Calculated properties

compound & symmetry & functional & remark & formation energy referenced to the Pm phases of HfZrNb$_{2}$O$_{8}$ and HfZrGe$_{2}$O$_{8}$ [meV per atom] \\
\hline
NbZrHfGeO$_{8}$ & Pm & DFT-PBEsol & doubtful: the cell and its end members may not have kept one structure & 21.10 \\